formula	symmetry	functional	remark	electron effective mass m* [mₑ]
trigonal Ba₂SH₂	P-3m1	AM05	-	0.69
tetragonal GaMg₂NaO₄	I-42m	optPBE-vdW	-	0.35
tetragonal CuH₄WNS₄	I-4	SCAN+rVV10	-	2.30
tetragonal GaAg₂LaS₄	I-4	MS-B86bl	-	0.35
BaSrSb2O4Cl2	Amm2	PBEsol	-	0.72
monoclinic Mg₅CaSe₆	C2/m	PBEsol	-	0.34
rhombohedral NbLiTeO₆	R3	TASK	-	0.62
triclinic SnRaCl₃F₃	P1	PBEsol	-	0.58
NaLiBe2Bi2	P-3m1	PBEsol	doubtful: the gap is so narrow that the bands may be inverted	0.27
rhombohedral Pt₂HfS₆	R-3	rVV10	doubtful	0.74
CsRb2I3	P-3m1	r2SCAN	-	0.35
triclinic In₂Cu₂STe₂Se	P1	r2SCAN	-	0.05
CuInSTe	I212121	r2SCAN	doubtful: the gap is so narrow that the bands may be inverted	0.05
Rb2TiBr2Cl4	I4/mmm	PBEsol	doubtful	1.98
RbMg4P2As	P4/mmm	MVS	-	0.38
monoclinic BaSiSe₃	C2/m	PBEsol	doubtful	0.70
tetragonal Ga₂AgNaS₄	I-4	PBEsol	-	0.19
tetragonal AlGa₂NP₂	I-4m2	r2SCAN	-	0.20
monoclinic ScYNa₂S₄	P2/m	HSE06	doubtful	0.61
rhombohedral Al₂RaH₆	R3m	r2SCAN	-	0.63
rhombohedral NbCu₃S₃Se	R3m	TASK	-	1.28
monoclinic LaCN₂I	P2₁/m	r²SCAN+rVV10	-	1.47
monoclinic BiCaSbF₈	Cm	LDA	doubtful	1.59
AlGaSe3	Cc	PBEsol	doubtful	0.23
rhombohedral ZnK₄Sb₂	R-3m	vdW-DF2	-	0.20
orthorhombic calcium trisulfide (CaS₃)	Aea2	BEEF-vdW	-	0.75
triclinic CdZnMgS₃	P1	PBEsol	-	0.19
monoclinic BaSiS₃	C2/m	PBEsol	-	0.72
ScInAlN3	P3m1	r²SCAN+rVV10	-	0.57
TiSi3C4	P3m1	r2SCAN	-	0.91
tetragonal ordered Ga₀.₈Al₀.₂Sb	I-4m2	r2SCAN	-	0.04
orthorhombic Cu₂SiS₂Te	Imm2	TASK	-	0.30